DFT results

Formula & System & Method & Remark & E$_{seg}$ vs. substitutional solute in bulk RhAl (E$_{seg}$ < 0: segregation favored) [eV] \\
\hline
Co substituting for Al at the Σ3 (112)[1-10] symmetric tilt grain boundary in RhAl with the CsCl structure & substituting for Al 1.3 Å from the boundary plane, one solute atom per 0.87 nm² & r2SCAN & not checked against measurements & -0.22 \\